DFT results

[r2SCAN+rVV10] C2H7NO3S (P21/c): C 2p electron count per atom (filled states) = 3.1, occupied C 2p band centre relative to the VBM = -4.69 eV, H 1s electron count per atom (filled states) = 0.6, occupied H 1s band centre relative to the VBM = -5.60 eV, O 2p electron count per atom (filled states) = 4.9, occupied O 2p band centre relative to the VBM = -2.31 eV
[r2SCAN+U] Sr2InWO6 (P21/c): O 2p electron count per atom (filled states) = 5.1, occupied O 2p band centre relative to the VBM = -4.26 eV
[r2SCAN+rVV10] Tl9GdTe6 (I4/m): Te 5s electron count per atom (filled states) = 1.7, occupied Te 5s band centre relative to the VBM = -10.68 eV, Te 5p electron count per atom (filled states) = 4.4, occupied Te 5p band centre relative to the VBM = -1.97 eV
[DFT-r2SCAN] Ag2Nb3TeSe6 (Amm2): Te 5p electron count per atom (filled states) = 4.3, DOS-weighted average of E − E_F over occupied Te 5p states = -2.67 eV, Se 4p electron count per atom (filled states) = 4.4, DOS-weighted average of E − E_F over occupied Se 4p states = -3.46 eV
[DFT-r2SCAN] Sc6Ag5Sn (Immm): Sn 5p electron count per atom (filled states) = 3.5, DOS-weighted average of E − E_F over occupied Sn 5p states = -2.76 eV
[DFT-r2SCAN] HfIr4Zn2Ga (P4/mmm): Hf 5d electron count per atom (filled states) = 3.1, DOS-weighted average of E − E_F over occupied Hf 5d states = -3.61 eV, Ir 5d electron count per atom (filled states) = 8.2, DOS-weighted average of E − E_F over occupied Ir 5d states = -2.96 eV, Zn 3d electron count per atom (filled states) = 10, DOS-weighted average of E − E_F over occupied Zn 3d states = -7.28 eV
[DFT-r2SCAN] ScFe2GaC (Cmcm): Sc 3d electron count per atom (filled states) = 1.8, DOS-weighted average of E − E_F over occupied Sc 3d states = -2.43 eV, Fe 3d electron count per atom (filled states) = 6.7, DOS-weighted average of E − E_F over occupied Fe 3d states = -2.49 eV, Ga 4s electron count per atom (filled states) = 1.3, DOS-weighted average of E − E_F over occupied Ga 4s states = -7.19 eV
[DFT-r2SCAN] MgZn4O5 (P3m1): Zn 3d electron count per atom (filled states) = 9.9, occupied Zn 3d band centre relative to the VBM = -4.60 eV, O 2p electron count per atom (filled states) = 5.4, occupied O 2p band centre relative to the VBM = -2.96 eV
[DFT-r2SCAN] Ca3Pd3TlPb2 (Amm2): Pb 6s electron count per atom (filled states) = 1.7, DOS-weighted average of E − E_F over occupied Pb 6s states = -8.80 eV, Pb 6p electron count per atom (filled states) = 3.1, DOS-weighted average of E − E_F over occupied Pb 6p states = -2.43 eV
[DFT-r2SCAN] MgPdPt (Pnma): Pd 4d electron count per atom (filled states) = 9.5, DOS-weighted average of E − E_F over occupied Pd 4d states = -2.72 eV, Pt 5d electron count per atom (filled states) = 9.3, DOS-weighted average of E − E_F over occupied Pt 5d states = -2.95 eV
[DFT-r2SCAN] MgZr4Co2In4 (P2/m): In 5p electron count per atom (filled states) = 2.4, DOS-weighted average of E − E_F over occupied In 5p states = -2.61 eV
[DFT-r2SCAN] Rb3Ca(AsO4)2 (C2/m): O 2p electron count per atom (filled states) = 5.0, occupied O 2p band centre relative to the VBM = -1.65 eV
[DFT-r2SCAN] Y7Ni5In6Ge3 (P-6): In 5p electron count per atom (filled states) = 2.3, DOS-weighted average of E − E_F over occupied In 5p states = -2.59 eV, Ge 4s electron count per atom (filled states) = 1.3, DOS-weighted average of E − E_F over occupied Ge 4s states = -8.83 eV, Ge 4p electron count per atom (filled states) = 3.2, DOS-weighted average of E − E_F over occupied Ge 4p states = -2.61 eV
[DFT-r2SCAN] V4Ru5In (P4/mmm): V 3d electron count per atom (filled states) = 3.8, DOS-weighted average of E − E_F over occupied V 3d states = -2.90 eV, Ru 4d electron count per atom (filled states) = 7.3, DOS-weighted average of E − E_F over occupied Ru 4d states = -3.42 eV, In 5s electron count per atom (filled states) = 1.0, DOS-weighted average of E − E_F over occupied In 5s states = -7.08 eV
[r2SCAN+U+rVV10] Cs2NaMoBr6 (Fm-3m): Cs 5p electron count per atom (filled states) = 6.0, occupied Cs 5p band centre relative to the VBM = -6.74 eV, Mo 4d electron count per atom (filled states) = 4.6, occupied Mo 4d band centre relative to the VBM = -2.47 eV, Br 4p electron count per atom (filled states) = 5.6, occupied Br 4p band centre relative to the VBM = -1.58 eV
[r2SCAN+U] Gd6NpO12 (R-3): Gd 5d electron count per atom (filled states) = 1.2, occupied Gd 5d band centre relative to the VBM = -2.29 eV, Gd 4f electron count per atom (filled states) = 7.1, occupied Gd 4f band centre relative to the VBM = -2.07 eV, Np 6d electron count per atom (filled states) = 1.7, occupied Np 6d band centre relative to the VBM = -3.51 eV
[DFT-r2SCAN] Ti4SiPN2 (P-6m2): N 2p electron count per atom (filled states) = 4.1, DOS-weighted average of E − E_F over occupied N 2p states = -5.60 eV
[DFT-r2SCAN] BaSn4Bi (Immm): Bi 6s electron count per atom (filled states) = 1.9, DOS-weighted average of E − E_F over occupied Bi 6s states = -10.79 eV, Bi 6p electron count per atom (filled states) = 3.2, DOS-weighted average of E − E_F over occupied Bi 6p states = -2.64 eV
[DFT-r2SCAN] Ca2Ti7O16 (R-3): Ti 3d electron count per atom (filled states) = 1.9, occupied Ti 3d band centre relative to the VBM = -3.24 eV, O 2p electron count per atom (filled states) = 4.9, occupied O 2p band centre relative to the VBM = -2.46 eV
[r2SCAN+U] atacamite Cu2(OH)3Cl: Cl 3p electron count per atom (filled states) = 5.6, occupied Cl 3p band centre relative to the VBM = -1.64 eV
[DFT-r2SCAN] La3Pt2Zn9 (Immm): La 5d electron count per atom (filled states) = 2.9, DOS-weighted average of E − E_F over occupied La 5d states = -2.37 eV, La 4f electron count per atom (filled states) = 0.2, DOS-weighted average of E − E_F over occupied La 4f states = -1.63 eV, Pt 5d electron count per atom (filled states) = 9.2, DOS-weighted average of E − E_F over occupied Pt 5d states = -3.27 eV
[DFT-r2SCAN] Au8InSb2 (P-1): Sb 5s electron count per atom (filled states) = 1.8, DOS-weighted average of E − E_F over occupied Sb 5s states = -9.52 eV, Sb 5p electron count per atom (filled states) = 3.4, DOS-weighted average of E − E_F over occupied Sb 5p states = -3.92 eV
[DFT-r2SCAN] Mg2Ag4ZnGa2 (C2/m): Ag 4d electron count per atom (filled states) = 9.8, DOS-weighted average of E − E_F over occupied Ag 4d states = -5.41 eV, Zn 3d electron count per atom (filled states) = 10, DOS-weighted average of E − E_F over occupied Zn 3d states = -7.81 eV, Ga 4s electron count per atom (filled states) = 1.5, DOS-weighted average of E − E_F over occupied Ga 4s states = -6.08 eV
[DFT-r2SCAN] Ta5Ga2C3 (R-3m): Ta 5d electron count per atom (filled states) = 3.9, DOS-weighted average of E − E_F over occupied Ta 5d states = -3.93 eV, Ga 4s electron count per atom (filled states) = 1.1, DOS-weighted average of E − E_F over occupied Ga 4s states = -6.95 eV, Ga 4p electron count per atom (filled states) = 2.2, DOS-weighted average of E − E_F over occupied Ga 4p states = -3.61 eV
[DFT-r2SCAN] Sc10In3Te3 (P-62m): Te 5s electron count per atom (filled states) = 1.7, DOS-weighted average of E − E_F over occupied Te 5s states = -12.92 eV, Te 5p electron count per atom (filled states) = 4.4, DOS-weighted average of E − E_F over occupied Te 5p states = -4.73 eV
[r2SCAN+U] CrW3(PO4)6 (P1): Cr 3d electron count per atom (filled states) = 4.0, occupied Cr 3d band centre relative to the VBM = -2.89 eV, W 5d electron count per atom (filled states) = 3.2, occupied W 5d band centre relative to the VBM = -5.72 eV, P 3p electron count per atom (filled states) = 1.0, occupied P 3p band centre relative to the VBM = -6.96 eV
[DFT-r2SCAN] LiSn2F5 (Cc): Sn 5s electron count per atom (filled states) = 1.7, occupied Sn 5s band centre relative to the VBM = -3.41 eV, Sn 5p electron count per atom (filled states) = 0.9, occupied Sn 5p band centre relative to the VBM = -3.69 eV, F 2p electron count per atom (filled states) = 5.6, occupied F 2p band centre relative to the VBM = -4.04 eV
[DFT-r2SCAN] Sr2Pt6GeAs (C2/m): Pt 5d electron count per atom (filled states) = 9.1, DOS-weighted average of E − E_F over occupied Pt 5d states = -3.22 eV, Ge 4s electron count per atom (filled states) = 1.4, DOS-weighted average of E − E_F over occupied Ge 4s states = -9.90 eV, Ge 4p electron count per atom (filled states) = 3.0, DOS-weighted average of E − E_F over occupied Ge 4p states = -4.16 eV
[r2SCAN+rVV10] C10H8O5 (P-1): C 2p electron count per atom (filled states) = 2.6, occupied C 2p band centre relative to the VBM = -4.64 eV, H 1s electron count per atom (filled states) = 0.5, occupied H 1s band centre relative to the VBM = -6.76 eV, O 2p electron count per atom (filled states) = 4.8, occupied O 2p band centre relative to the VBM = -4.08 eV
[DFT-r2SCAN] BiInAl2S6 (C2/c): Al 3p electron count per atom (filled states) = 1.6, S 3p electron count per atom (filled states) = 4.7, occupied S 3p band centre relative to the VBM = -2.51 eV
[r2SCAN+U] orthorhombic CuGeO3: O 2p electron count per atom (filled states) = 5.1, occupied O 2p band centre relative to the VBM = -3.14 eV
[r2SCAN+rVV10] SiH4Te (Amm2): Si 3p electron count per atom (filled states) = 2.4, H 1s electron count per atom (filled states) = 1.0, occupied H 1s band centre relative to the VBM = -4.99 eV, Te 5s electron count per atom (filled states) = 1.8, occupied Te 5s band centre relative to the VBM = -10.31 eV, Te 5p electron count per atom (filled states) = 4.3